Crystal, Symmetry, System, Method, Remark, Result, lab value
Ni4PtAl5, P4/mmm, -, PET-OMat-S (machine-learned potential), without LO-TO splitting, highest phonon wavenumber at q = 0 (without LO–TO splitting) 352 cm⁻¹, -
ordered W₀.₅Mo₀.₅O₃, -, "sheet, biaxial in-plane strain ε = +1.6%", DFT (LDA), -, hole effective mass (harmonic mean over directions) 1.228 m_e, -
V₄ZnAlC₂, "P6̄m2, No. 187", +1% [11̄00] uniaxial strain, DFT-r2SCAN, -, V/N 11.9 Å³ per atom, -
Zr4N5, I4/m, +0.8% biaxial strain in the (001) plane, PET-OMAD-S (machine-learned potential), -, V/N 12.9 Å³ per atom, -
MnAsS₄, "C2/m, No. 12", ↑↑ spin arrangement, OFR2, -, theoretical E_gap 0.00 eV, -
In₂AlN₃, "P3m1, No. 156", +1.5% [0001] uniaxial strain, HSE06@PBE, -, theoretical min. direct gap 1.198 eV, -
As₂Te₅, "C2/m, No. 12", under biaxial strain of +2% in the (100) plane, DFT (LDA), -, electronic density of states near the Fermi level (within about 0.2 eV) 0.162 states/eV per atom, -
ordered Hf₀.₅Ti₁.₅BiP, "P3m1, No. 156", -, WC, -, electronic density of states near the Fermi level (within about 0.2 eV) 0.383 states/eV per atom, -
MnCo2Al, P4/mmm, -, DFT-r2SCAN, -, spin polarisation of the electronic states near the Fermi level 35.99 %; largest single-site spin moment (m_max) 3.114 Bohr magnetons; relative energy vs. Fm3̄m ordering 28.89 meV/atom, -
HfTa₂CrC₄, "C2/m, No. 12", -, DFT-r2SCAN, -, magnetic moment 0.30 μB/atom, -
BiTaSe₄, "C2/m, No. 12", -, rev-vdW-DF2, -, formation energy -0.50 eV atom⁻¹, -
AgGaS₂, "P4̄m2, No. 115", -, DFT-r2SCAN, -, density 4.687 g/cc; ⟨d_NN⟩ 2.360 angstrom; lattice parameter a 3.736 angstrom; lattice parameter c 6.137 angstrom; average distance from the S site to its 4 nearest neighbors 2.422 angstrom, "AgGaS2 (chalcopyrite, I-42d): density 4.72 g/cm³ (X-ray)"
Pd4B, R-3m, -, DFT-r2SCAN, -, electronic density of states near the Fermi level (within about 0.2 eV) 0.527 states/eV per atom, -
HgB₂GeO₆, "R3̄, No. 148", under biaxial strain of -0.75% in the (112̄0) plane, PET-OMAD-S (machine-learned potential), -, V/N 9.9 Å³ per atom, -
InSnSb, "P6₃mc, No. 186", -, MACE-MPA-0 (machine-learned potential), -, formation energy 0.00 eV atom⁻¹, -
ZrTa₄Mo, "Amm2, No. 38", -, DFT-PBEsol, -, V/N 17.8 Å³ per atom, -